DFT results

1. hydroxylated monoclinic ZrO₂(1̄11) with 4.5 bridging OH nm⁻², reaction EtOH → OEt* + H* (by O-H scission; EtOH = ethanol), 1.33 nm² cell, gas at 10 Pa: transition-state theory on rev-vdW-DF2//r2SCAN+rVV10 (remark: this method missed its lab check on sticking probabilities; a lower path may exist; includes a rearrangement of the surface; the product can fall back, so it assumes a further step that takes 1 s; with estimated vibrations) log10 of the net rate per site in s⁻¹, ignoring competing reactions (150 °C) -4.6, log10 of the net rate per site in s⁻¹, ignoring competing reactions (250 °C) -5.0, log10 of the net rate per site in s⁻¹, ignoring competing reactions (350 °C) -6.2, log10 of the net rate per site in s⁻¹, ignoring competing reactions (450 °C) -7.0
2. amorphous SiO₂ surface bearing 4.1 OH groups per nm², reaction [C4H9O3P]H* + Hf(NEtMe)4 → [C4H9O3P]Hf(NEtMe)3* + HNEtMe (Hf(NEtMe)4 = tetrakis(ethylmethylamido)hafnium) at a full inhibitor layer of butylphosphonic acid (bound by BuPO3H2 + OH* → PC4H10O3* + H2O; 3.4 per nm²), less one molecule per cell,, 1.45 nm² cell, gas at 10 Pa: transition-state theory on rev-vdW-DF2//r2SCAN+rVV10 (remark: not checked against measurements; a chelated product may be lower; an upper limit; one patch of a glass that a learned potential made; the slab has a lower form; with estimated vibrations) log10 of the net rate per site in s⁻¹, ignoring competing reactions (150 °C) 4.1, log10 of the net rate per site in s⁻¹, ignoring competing reactions (250 °C) 4.1, log10 of the net rate per site in s⁻¹, ignoring competing reactions (350 °C) 4.0
3. OH-terminated a-MoO₃ (4.1 OH/nm²) as a model for molybdenum native oxide, reaction O-[C6H11]* + MoO2Cl2 → O-MoOCl2(O[C6H11])* at a full inhibitor layer of 3-hexyne (bound by hexyne + H* → C6H11*; 2.7 per nm²), 1.46 nm² cell, gas at 10 Pa: transition-state theory on HSE06-D3(BJ)//r2SCAN+rVV10 (remark: not checked against measurements; one patch of a glass that a learned potential made; the product can fall back, so it assumes a further step that takes 1 s; with estimated vibrations) log10 of the net rate per site in s⁻¹, ignoring competing reactions (250 °C) -6.4, log10 of the net rate per site in s⁻¹, ignoring competing reactions (400 °C) -7.2, log10 of the net rate per site in s⁻¹, ignoring competing reactions (550 °C) -8.5
4. bare ruthenium(0001), reaction [C4H9S]* + Hf(NMe2)4 → NMe2* + [C4H9S]Hf(NMe2)3 (Hf(NMe2)4 = tetrakis(dimethylamido)hafnium) at a full inhibitor layer of butanethiol (bound by BuSH → C4H9S* + ½ H2; 5.7 per nm²), 1.57 nm² cell, gas at 10 Pa: transition-state theory on optB88-vdW//r2SCAN+rVV10 (remark: not checked against measurements; a surface atom is drawn up, over an unknown barrier; an inhibitor lifts off the surface, over an unknown barrier; from a constrained structure, not a true saddle; the final products' energy is unknown; with estimated vibrations) log10 of the net rate per site in s⁻¹, ignoring competing reactions (150 °C) -57.9, log10 of the net rate per site in s⁻¹, ignoring competing reactions (250 °C) -48.1, log10 of the net rate per site in s⁻¹, ignoring competing reactions (350 °C) -41.4
5. amorphous Al2O3 with 7.2 OH per nm², reaction Mo(CO)6 → Mo(CO)5* + CO at a full inhibitor layer of 2,2,6,6-tetramethyl-3,5-heptanedione (enol) (bound by Hthd + OH* → C11H19O2* + H2O; 1.8 per nm²), less one molecule per cell,, 1.11 nm² cell, gas at 10 Pa: transition-state theory on r2SCAN+rVV10 (remark: not checked against measurements; one patch of a glass that a learned potential made; the slab has a lower form; with estimated vibrations) log10 of the net rate per site in s⁻¹, ignoring competing reactions (150 °C) -6.3, log10 of the net rate per site in s⁻¹, ignoring competing reactions (250 °C) -5.2, log10 of the net rate per site in s⁻¹, ignoring competing reactions (350 °C) -4.5
6. Co(0001) precovered with one monolayer of H in threefold fcc hollows, reaction H2 → H* + H*, 0.84 nm² cell, gas at 10 Pa: transition-state theory on optB88-vdW//r2SCAN+rVV10 (remark: r2SCAN+rVV10 missed its lab check on barriers; assumes that the H is carried off) log10 of the net rate per site in s⁻¹, ignoring competing reactions (150 °C) -14.7, log10 of the net rate per site in s⁻¹, ignoring competing reactions (250 °C) -11.4, log10 of the net rate per site in s⁻¹, ignoring competing reactions (350 °C) -9.2, log10 of the net rate per site in s⁻¹, ignoring competing reactions (450 °C) -7.5
7. pristine TiN(100), reaction butanal → C4H8O* (in which its C bonds to the surface's N), 1.16 nm² cell, gas at 10 Pa: transition-state theory on r2SCAN+rVV10 (remark: this method missed its lab check on sticking probabilities; the path was followed in a higher electronic state; the product can fall back, so it assumes a further step that takes 1 s; with estimated vibrations) log10 of the net rate per site in s⁻¹, ignoring competing reactions (150 °C) -3.6, log10 of the net rate per site in s⁻¹, ignoring competing reactions (250 °C) -2.9, log10 of the net rate per site in s⁻¹, ignoring competing reactions (350 °C) -4.1, log10 of the net rate per site in s⁻¹, ignoring competing reactions (450 °C) -5.5
8. amorphous Si₂N₂O surface terminated with 1.7 NH₂, 3.4 OH and 3.4 NH groups per nm², reaction N-H* + Si3H8 → N-SiH(SiH3)2* + H2, 1.18 nm² cell, gas at 10 Pa: transition-state theory on HSE06-D3(BJ)//r2SCAN+rVV10 (remark: r2SCAN+rVV10 missed its lab check on sticking probabilities; its edge-sharing tetrahedra may be unusually reactive; one patch of a glass that a learned potential made; the slab has a lower form; with estimated vibrations) log10 of the net rate per site in s⁻¹, ignoring competing reactions (150 °C) -13.0, log10 of the net rate per site in s⁻¹, ignoring competing reactions (250 °C) -10.8, log10 of the net rate per site in s⁻¹, ignoring competing reactions (350 °C) -9.3, log10 of the net rate per site in s⁻¹, ignoring competing reactions (450 °C) -8.2
9. amorphous HfO₂ surface bearing 6.7 OH groups per nm², reaction C3H9OSi* + H2 → C3H10OSi + H* at a full inhibitor layer of (dimethylamino)trimethylsilane (bound by SiMe3(NMe2) + H* → SiC3H9* + C2H7N; 2.5 per nm²), 1.19 nm² cell, gas at 10 Pa: transition-state theory on rev-vdW-DF2//r2SCAN+rVV10 (remark: r2SCAN+rVV10 missed its lab check on layers' densities and losses; one patch of a glass that a learned potential made) log10 of the net rate per site in s⁻¹, ignoring competing reactions (150 °C) -17.0, log10 of the net rate per site in s⁻¹, ignoring competing reactions (250 °C) -13.3, log10 of the net rate per site in s⁻¹, ignoring competing reactions (350 °C) -10.9, log10 of the net rate per site in s⁻¹, ignoring competing reactions (450 °C) -9.1
10. Si(100)-(2×1):H with one H per dimer atom, reaction Si-H* + RuCp2 → Si-Ru(C5H5)* + CpH (RuCp2 = bis(cyclopentadienyl)ruthenium), 1.18 nm² cell, gas at 10 Pa: transition-state theory on optB88-vdW//r2SCAN+rVV10 (remark: r2SCAN+rVV10 missed its lab check on sticking probabilities) log10 of the net rate per site in s⁻¹, ignoring competing reactions (150 °C) -14.4, log10 of the net rate per site in s⁻¹, ignoring competing reactions (250 °C) -10.8, log10 of the net rate per site in s⁻¹, ignoring competing reactions (350 °C) -8.6, log10 of the net rate per site in s⁻¹, ignoring competing reactions (450 °C) -7.2
11. bare molybdenum(110), reaction MoO2Cl2 → MoO2Cl* + Cl* at a full inhibitor layer of acetylacetone (enol) (bound by Hacac → C5H7O2* + ½ H2; 3.3 per nm²), less one molecule per cell,, 1.54 nm² cell, gas at 10 Pa: transition-state theory on r2SCAN+rVV10 (remark: not checked against measurements; from a constrained structure, not a true saddle; its electronic state is in doubt; the product can fall back, so it assumes a further step that takes 1 s; with estimated vibrations) log10 of the net rate per site in s⁻¹, ignoring competing reactions (250 °C) -4.5, log10 of the net rate per site in s⁻¹, ignoring competing reactions (400 °C) -3.5, log10 of the net rate per site in s⁻¹, ignoring competing reactions (550 °C) -2.8
12. bare Rh(111), reaction BuSH → C4H9S* + H* (by C-H scission; BuSH = butanethiol), 0.99 nm² cell, gas at 10 Pa: transition-state theory on rev-vdW-DF2//r2SCAN+rVV10 (remark: this method missed its lab check on sticking probabilities; a lower path may exist; assumes that the H is carried off; its electronic state is in doubt; r2SCAN+rVV10's magnetism here may be an artefact; with estimated vibrations) log10 of the net rate per site in s⁻¹, ignoring competing reactions (150 °C) 4.4, log10 of the net rate per site in s⁻¹, ignoring competing reactions (250 °C) 4.4, log10 of the net rate per site in s⁻¹, ignoring competing reactions (350 °C) 4.3, log10 of the net rate per site in s⁻¹, ignoring competing reactions (450 °C) 4.3
13. amorphous Si₃N₄ surface with 4.3 NH₂ nm⁻² and 4.3 NH nm⁻², reaction [C4H10O3Si]H* + Ru(EtCp)2 → [C4H10O3Si]Ru(EtCp)* + EtCpH (Ru(EtCp)2 = bis(ethylcyclopentadienyl)ruthenium) at a full inhibitor layer of butyltrihydroxysilane (bound by Si(nBu)(OH)3 + NH2* → SiC4H11O3* + NH3; 3.4 per nm²), 1.16 nm² cell, gas at 10 Pa: transition-state theory on ωB97M-V//r2SCAN+rVV10 (remark: not checked against measurements; its edge-sharing tetrahedra may be unusually reactive; one patch of a glass that a learned potential made; the slab has a lower form; with estimated vibrations) log10 of the net rate per site in s⁻¹, ignoring competing reactions (150 °C) -28.3, log10 of the net rate per site in s⁻¹, ignoring competing reactions (250 °C) -23.2, log10 of the net rate per site in s⁻¹, ignoring competing reactions (350 °C) -19.7
14. bare platinum(111), reaction Hf(MeCp)2Me2 → C14H19Hf* + H* (by C-H scission; Hf(MeCp)2Me2 = dimethylbis(methylcyclopentadienyl)hafnium), 1.07 nm² cell, gas at 10 Pa: transition-state theory on r2SCAN+rVV10 (remark: this method missed its lab check on sticking probabilities; a lower path may exist; a lower, reacted state exists; assumes that the H is carried off; its electronic state is in doubt; with estimated vibrations) log10 of the net rate per site in s⁻¹, ignoring competing reactions (150 °C) 4.1, log10 of the net rate per site in s⁻¹, ignoring competing reactions (250 °C) 4.1, log10 of the net rate per site in s⁻¹, ignoring competing reactions (350 °C) 4.0, log10 of the net rate per site in s⁻¹, ignoring competing reactions (450 °C) 4.0
15. AlN(0001) with 3/4 ML NH₂ and 1/4 ML NH₃ on the top-layer Al atoms, reaction Ru(dmbd)(CO)3 → Ru(dmbd)(CO)2* + CO (Ru(dmbd)(CO)3 = tricarbonyl(2,3-dimethylbutadiene)ruthenium), 1.00 nm² cell, gas at 10 Pa: transition-state theory on optB88-vdW//r2SCAN+rVV10 (remark: r2SCAN+rVV10 missed its lab check on sticking probabilities; a lower path may exist; the polar slab has an unscreened field; the saddle may be that of another motion) log10 of the net rate per site in s⁻¹, ignoring competing reactions (150 °C) -12.0, log10 of the net rate per site in s⁻¹, ignoring competing reactions (250 °C) -9.7, log10 of the net rate per site in s⁻¹, ignoring competing reactions (350 °C) -8.1, log10 of the net rate per site in s⁻¹, ignoring competing reactions (450 °C) -6.9
16. bare Cu(111), reaction Hf(NMe2)4 → Hf(NMe2)3* + NMe2* (Hf(NMe2)4 = tetrakis(dimethylamido)hafnium) at a full inhibitor layer of butylamine (bound by BuNH2 → C4H10N* + ½ H2; 6.1 per nm²), 1.48 nm² cell, gas at 10 Pa: transition-state theory on rev-vdW-DF2//r2SCAN+rVV10 (remark: not checked against measurements; a surface atom is drawn up, over an unknown barrier; from a constrained structure, not a true saddle; its electronic state is in doubt; the final products' energy is unknown; with estimated vibrations) log10 of the net rate per site in s⁻¹, ignoring competing reactions (150 °C) -45.7, log10 of the net rate per site in s⁻¹, ignoring competing reactions (250 °C) -38.0, log10 of the net rate per site in s⁻¹, ignoring competing reactions (350 °C) -32.7
17. bare tungsten(110), reaction HfCl4 → HfCl3* + Cl* at a full inhibitor layer of butanethiol (bound by BuSH → C4H9* + S* + ½ H2; 2.7 per nm²), 1.48 nm² cell, gas at 10 Pa: transition-state theory on rev-vdW-DF2//r2SCAN+rVV10 (remark: not checked against measurements; from a constrained structure, not a true saddle; the inhibitors move aside, over an unknown barrier; the product can fall back, so it assumes a further step that takes 1 s; the top may be a constrained point on the way into the layer; with estimated vibrations) log10 of the net rate per site in s⁻¹, ignoring competing reactions (150 °C) -6.9, log10 of the net rate per site in s⁻¹, ignoring competing reactions (250 °C) -8.2, log10 of the net rate per site in s⁻¹, ignoring competing reactions (350 °C) -9.1
18. amorphous WO3 with 4.1 OH per nm² (a model of tungsten's native oxide), reaction MoOF4 → MoOF3* + F*, 1.46 nm² cell, gas at 10 Pa: transition-state theory on optB88-vdW//r2SCAN+rVV10 (remark: r2SCAN+rVV10 missed its lab check on sticking probabilities; one patch of a glass that a learned potential made; other bonds change too; the product can fall back, so it assumes a further step that takes 1 s; with estimated vibrations) log10 of the net rate per site in s⁻¹, ignoring competing reactions (150 °C) -4.5, log10 of the net rate per site in s⁻¹, ignoring competing reactions (250 °C) -6.1, log10 of the net rate per site in s⁻¹, ignoring competing reactions (350 °C) -7.2, log10 of the net rate per site in s⁻¹, ignoring competing reactions (450 °C) -8.0
19. amorphous Ta2O5 with 4.7 OH per nm², reaction [C2H3O2]H* + Ru(EtCp)2 → [C2H3O2]Ru(EtCp)* + EtCpH (Ru(EtCp)2 = bis(ethylcyclopentadienyl)ruthenium) at a full inhibitor layer of acetic acid (bound by AcOH + OH* → C2H3O2* + H2O; 3.9 per nm²), less one molecule per cell,, 1.27 nm² cell, gas at 10 Pa: transition-state theory on HSE06-D3(BJ)//r2SCAN+rVV10 (remark: not checked against measurements; from a constrained structure, not a true saddle; one patch of a glass that a learned potential made; the slab has a lower form; with estimated vibrations) log10 of the net rate per site in s⁻¹, ignoring competing reactions (150 °C) -19.1, log10 of the net rate per site in s⁻¹, ignoring competing reactions (250 °C) -13.3, log10 of the net rate per site in s⁻¹, ignoring competing reactions (350 °C) -11.1
20. Cu₂O(100) with 5.6 bridging OH per 100 Å² (model for the native oxide on copper), reaction O-H* + Ru(tmm)(CO)3 → O-Ru(CO)3(tmm·H)* (Ru(tmm)(CO)3 = tricarbonyl(trimethylenemethane)ruthenium) at a full inhibitor layer of aniline (bound by aniline + OH* → C6H6N* + H2O; 4.2 per nm²), less one molecule per cell,, 1.43 nm² cell, gas at 10 Pa: transition-state theory on HSE06-D3(BJ)//r2SCAN+rVV10 (remark: not checked against measurements; from a constrained structure, not a true saddle; the product can fall back, so it assumes a further step that takes 1 s; with estimated vibrations) log10 of the net rate per site in s⁻¹, ignoring competing reactions (150 °C) -25.7, log10 of the net rate per site in s⁻¹, ignoring competing reactions (250 °C) -23.4, log10 of the net rate per site in s⁻¹, ignoring competing reactions (350 °C) -21.9
21. amorphous InGaZnO₄ surface bearing 6.9 OH groups per nm², reaction BuSH → SBu* + H* (by S-H scission; BuSH = butanethiol), 1.16 nm² cell, gas at 10 Pa: transition-state theory on r2SCAN+rVV10 (remark: this method missed its lab check on sticking probabilities; a lower path may exist; one patch of a glass that a learned potential made; the product can fall back, so it assumes a further step that takes 1 s; the slab has a lower form; with estimated vibrations) log10 of the net rate per site in s⁻¹, ignoring competing reactions (150 °C) 3.9, log10 of the net rate per site in s⁻¹, ignoring competing reactions (250 °C) 2.6, log10 of the net rate per site in s⁻¹, ignoring competing reactions (350 °C) 0.1, log10 of the net rate per site in s⁻¹, ignoring competing reactions (450 °C) -1.9
22. amorphous TiO2 with 4.1 OH per nm², reaction O-H* + MoO2Cl2 → O-MoOCl2(OH)*, 1.46 nm² cell, gas at 10 Pa: transition-state theory on r2SCAN+rVV10 (remark: this method missed its lab check on sticking probabilities; a lower path may exist; one patch of a glass that a learned potential made; the product can fall back, so it assumes a further step that takes 1 s; with estimated vibrations) log10 of the net rate per site in s⁻¹, ignoring competing reactions (150 °C) -1.4, log10 of the net rate per site in s⁻¹, ignoring competing reactions (250 °C) -2.1, log10 of the net rate per site in s⁻¹, ignoring competing reactions (350 °C) -4.0, log10 of the net rate per site in s⁻¹, ignoring competing reactions (450 °C) -5.4
23. pristine TiC(100), reaction HfCl4 → HfCl3* + Cl* at a full inhibitor layer of butanethiol (bound by BuSH → C4H9S* + H*; 2.5 per nm²), less one molecule per cell,, 1.21 nm² cell, gas at 10 Pa: transition-state theory on r2SCAN+rVV10 (remark: not checked against measurements; the product can fall back, so it assumes a further step that takes 1 s; with estimated vibrations) log10 of the net rate per site in s⁻¹, ignoring competing reactions (150 °C) -13.7, log10 of the net rate per site in s⁻¹, ignoring competing reactions (250 °C) -10.9, log10 of the net rate per site in s⁻¹, ignoring competing reactions (350 °C) -9.0